## NaLi3Se2 (P-4m2)
r2SCAN+U ΔSCF, scaled to measurement results
absorption energy E_abs of the lowest Eu²⁺ 4f→5d transition: 2.42 eV
Eu²⁺ 5d–4f emission energy: 2.14 eV

## ordered Na0.25Li0.75I (Pm-3m)
r2SCAN+U ΔSCF, scaled to measurement results
absorption energy E_abs of the lowest Eu²⁺ 4f→5d transition: 2.85 eV
Eu²⁺ 5d–4f emission energy: 2.76 eV

## calcium cyanamide (R-3m)
r2SCAN+U ΔSCF, scaled to measurement results
absorption energy E_abs of the lowest Eu²⁺ 4f→5d transition: 2.49 eV
Eu²⁺ 5d–4f emission energy: 1.93 eV

## SrAl2S4 (Cccm)
r2SCAN+U ΔSCF, scaled to measurement results
absorption energy E_abs of the lowest Eu²⁺ 4f→5d transition: 2.82 eV
Eu²⁺ 5d–4f emission energy: 2.68 eV

## strontium hydride bromide (P4/nmm)
r2SCAN+U ΔSCF, scaled to measurement results
absorption energy E_abs of the lowest Eu²⁺ 4f→5d transition: 2.93 eV
Eu²⁺ 5d–4f emission energy: 2.33 eV

## MgCaSiS4 (Pnma)
r2SCAN+U ΔSCF, scaled to measurement results
absorption energy E_abs of the lowest Eu²⁺ 4f→5d transition: 2.41 eV
Eu²⁺ 5d–4f emission energy: 2.13 eV

## CaBaSiSeS3 (Pnma)
r2SCAN+U ΔSCF, scaled to measurement results
absorption energy E_abs of the lowest Eu²⁺ 4f→5d transition: 2.79 eV
Eu²⁺ 5d–4f emission energy: 2.40 eV